Calculated properties

Task: estimate the HSE06 hybrid DFT result for Ge2Rh3Zr (P63/mmc, hexagonal) (remark: doubtful: it includes the strain energy of another functional's geometry).
Answer: formation energy from the elements -1.0 eV atom⁻¹

Task: estimate the DFT (PBEsol) result for Sc3Ru2Pt (P4/mmm).
Answer: formation energy from the elements -0.8 eV atom⁻¹

Q: What does PET-OMat-S+D3(BJ) (machine-learned potential) give for GeH3K (P21/m, monoclinic)?
A: The formation energy from the elements is -0.2 eV atom⁻¹.

Task: estimate the rev-vdW-DF2 result for a sheet of NbSe2I2 (C2/m) (1 layer).
Answer: formation energy from the elements -0.7 eV atom⁻¹

Q: What does r2SCAN+D4 give for C2CaF6O6S2 (R-3, rhombohedral) (remark: doubtful: it includes the strain energy of another functional's geometry)?
A: The formation energy from the elements is -1.9 eV atom⁻¹.

Task: estimate the BEEF-vdW result for CaNiO3 (R-3c, rhombohedral) (remark: doubtful: it includes the strain energy of another functional's geometry).
Answer: formation energy from the elements -1.6 eV atom⁻¹

Task: estimate the HSE06 hybrid DFT result for Ge5Si7 (Pmm2, orthorhombic).
Answer: formation energy from the elements 0.0 eV atom⁻¹

Task: estimate the PET-OMAD-S (machine-learned potential) result for Ru5SiTi4 (P4/mmm, tetragonal).
Answer: formation energy from the elements -0.8 eV atom⁻¹

Q: What does r2SCAN+rVV10 give for Sn2SrTe3 (Pmc21, orthorhombic) (remark: doubtful: it includes the strain energy of another functional's geometry)?
A: The formation energy from the elements is -0.8 eV atom⁻¹.

Q: What does PET-OMat-S (machine-learned potential) give for NbP4Ta3 (Imm2, orthorhombic)?
A: The formation energy from the elements is -0.9 eV atom⁻¹.

Task: estimate the optPBE-vdW result for Pd8SbTe2 (C2/m, monoclinic) (remark: doubtful: it includes the strain energy of another functional's geometry).
Answer: formation energy from the elements -0.3 eV atom⁻¹

Task: estimate the DFT-LDA result for H4MgSr (Cmc21, orthorhombic) (remark: doubtful: it includes the strain energy of another functional's geometry).
Answer: formation energy from the elements -0.5 eV atom⁻¹